DFT results

Crystal	Symmetry	Theory	Result
smithsonite (zinc(II) carbonate)	R-3c, rhombohedral	r2SCAN	ε<sub>STH</sub> − ε<sub>VBM</sub> 1.18 eV; energy gain upon hole self-trapping 0.371 eV
orthorhombic perovskite yttrium orthoscandate	-	r2SCAN	ε<sub>STH</sub> − ε<sub>VBM</sub> 1.83 eV; energy gain upon hole self-trapping 0.475 eV
alpha-lithium nitridoborate	-	r2SCAN	ε<sub>STH</sub> − ε<sub>VBM</sub> 1.15 eV; energy gain upon hole self-trapping 0.271 eV
Ba<sub>2</sub>Mg(BO<sub>3</sub>)<sub>2</sub>	R-3m, rhombohedral	r2SCAN	ε<sub>STH</sub> − ε<sub>VBM</sub> 1.56 eV; energy gain upon hole self-trapping 0.428 eV
PF5	P63/mmc	r2SCAN+rVV10	ε<sub>STH</sub> − ε<sub>VBM</sub> 5.67 eV; energy gain upon hole self-trapping 1.921 eV
Te<sub>5</sub>O<sub>4</sub>F<sub>22</sub>	I4<sub>1</sub>/a, tetragonal	r2SCAN+rVV10	ε<sub>STH</sub> − ε<sub>VBM</sub> 2.92 eV; energy gain upon hole self-trapping 1.33 eV
RbCO<sub>2</sub>N<sub>6</sub>	P-1, triclinic	r2SCAN	ε<sub>STH</sub> − ε<sub>VBM</sub> 1.38 eV; energy gain upon hole self-trapping 0.497 eV
Ba2Cu2O3	C2/m	r2SCAN	ε<sub>STH</sub> − ε<sub>VBM</sub> 0.83 eV; energy gain upon hole self-trapping 0.36 eV
Ba<sub>3</sub>Sr<sub>4</sub>O<sub>7</sub>	Immm, orthorhombic	r2SCAN	ε<sub>STH</sub> − ε<sub>VBM</sub> 1.01 eV; energy gain upon hole self-trapping 0.36 eV; depth of the small hole polaron state localised on oxygen 1.01 eV
Ba3SrO4	Pm-3m	r2SCAN	ε<sub>STH</sub> − ε<sub>VBM</sub> 1.08 eV; energy gain upon hole self-trapping 0.45 eV
In<sub>4</sub>SiS<sub>4</sub>	Pa-3, cubic	r2SCAN	ε<sub>STH</sub> − ε<sub>VBM</sub> 0.49 eV; energy gain upon hole self-trapping 0.07 eV
ilmenite-type magnesium metagermanate	-	r2SCAN	ε<sub>STH</sub> − ε<sub>VBM</sub> 2.16 eV; energy gain upon hole self-trapping 0.814 eV
Sr<sub>2</sub>LaBiO<sub>6</sub>	P2<sub>1</sub>/c, monoclinic	r2SCAN	ε<sub>STH</sub> − ε<sub>VBM</sub> 1.64 eV; energy gain upon hole self-trapping 0.518 eV
BiCd<sub>2</sub>O<sub>2</sub>(AsO<sub>4</sub>)	Cmc2<sub>1</sub>, orthorhombic	r2SCAN	ε<sub>STH</sub> − ε<sub>VBM</sub> 1.00 eV; energy gain upon hole self-trapping 0.387 eV
PbZr<sub>3</sub>O<sub>7</sub>	P2<sub>1</sub>/m, monoclinic	r2SCAN	ε<sub>STH</sub> − ε<sub>VBM</sub> 1.73 eV; energy gain upon hole self-trapping 0.645 eV
RbHfF<sub>5</sub>	Cmce, orthorhombic	r2SCAN	ε<sub>STH</sub> − ε<sub>VBM</sub> 5.46 eV; energy gain upon hole self-trapping 2.23 eV
Ga<sub>2</sub>GeO<sub>5</sub>	Pnnm, orthorhombic	r2SCAN	ε<sub>STH</sub> − ε<sub>VBM</sub> 2.16 eV; energy gain upon hole self-trapping 0.935 eV
pyrochlore scandium pyrosilicate	Fd-3m, cubic	r2SCAN	ε<sub>STH</sub> − ε<sub>VBM</sub> 1.68 eV; energy gain upon hole self-trapping 0.56 eV
BaNd<sub>2</sub>ZnO<sub>5</sub>	I4/mcm, tetragonal	r2SCAN	ε<sub>STH</sub> − ε<sub>VBM</sub> 1.32 eV; energy gain upon hole self-trapping 0.392 eV
Sc<sub>6</sub>MoO<sub>12</sub>	R-3, rhombohedral	r2SCAN	ε<sub>STH</sub> − ε<sub>VBM</sub> 1.98 eV; energy gain upon hole self-trapping 0.68 eV; depth of the small hole polaron state localised on oxygen 1.98 eV
scheelite-type erbium vanadate	-	r2SCAN+rVV10	ε<sub>STH</sub> − ε<sub>VBM</sub> 0.98 eV; energy gain upon hole self-trapping 0.251 eV
Al<sub>10</sub>Ge<sub>2</sub>O<sub>19</sub>	Pm, monoclinic	r2SCAN	ε<sub>STH</sub> − ε<sub>VBM</sub> 3.20 eV; energy gain upon hole self-trapping 1.376 eV
Ba<sub>3</sub>GeO<sub>5</sub>	P4/ncc, tetragonal	r2SCAN	ε<sub>STH</sub> − ε<sub>VBM</sub> 1.34 eV; energy gain upon hole self-trapping 0.56 eV; depth of the small hole polaron state localised on oxygen 1.34 eV
bismuth orthoniobate (BiNbO<sub>4</sub>)	Pnna, orthorhombic	r2SCAN	ε<sub>STH</sub> − ε<sub>VBM</sub> 1.36 eV; energy gain upon hole self-trapping 0.33 eV